Simulation summary

HSEsol gives Cd3Hg3S5Te (P3m1) (remark: doubtful: the run may have ended in a false, metastable or unconverged electronic or spin state) a calculated HOMO-LUMO gap of 0.083 eV.
DFT-HSE06 gives neutral vanadium on the S site in trigonal VCsS₂O₈ (P3̄) (supercell size: 36 atoms) a calculated HOMO-LUMO gap of 0.718 eV, a total spin magnetic moment of the cell of 5 Bohr magnetons and a largest local magnetic moment (spin contribution) of 1.308 Bohr magnetons.
WC gives Sb substituting for Se in Ag3AuSe2 (I4132) (1 in 8) a calculated HOMO-LUMO gap of 0.000 eV.
optB88-vdW predicts that a neutral Te self-interstitial in rhombohedral Zn₃Cd₅Se₆Te₂ (R3m) (supercell size: 48 atoms) has a calculated HOMO-LUMO gap of 0.000 eV.